compound  system  method  remark  result
amorphous indium hafnium zinc oxide (In:Hf:Zn = 3:1:2 in atomic ratio) with interstitial hydrogen  S3 (145-atom structural model)  HSE06 + transition-state theory with r2SCAN prefactors  a learned potential made the glass; the activation energy is too high, to judge by measurements on In-Ga-Zn oxides  log10 defect diffusivity (cm²/s), 100 °C, EF at conduction band minimum, trapping at q = -1 -18.5; log10 defect diffusivity (cm²/s), 200 °C, EF at conduction band minimum, trapping at q = -1 -14.9; log10 defect diffusivity (cm²/s), 300 °C, EF at conduction band minimum, trapping at q = -1 -12.6; log10 defect diffusivity (cm²/s), 400 °C, EF at conduction band minimum, trapping at q = -1 -11.0
interstitial H in amorphous In-Sn oxide (In:Sn = 5:1)  155-atom sample no. 3  DD-PBE0 + transition-state theory with r2SCAN prefactors  a learned potential made the glass; the activation energy is too high, to judge by measurements on In-Ga-Zn oxides  log10 D (cm²/s) at 100 °C, q = +1 -19.2; log10 D (cm²/s) at 200 °C, q = +1 -15.2; log10 D (cm²/s) at 300 °C, q = +1 -12.7; log10 D (cm²/s) at 400 °C, q = +1 -10.9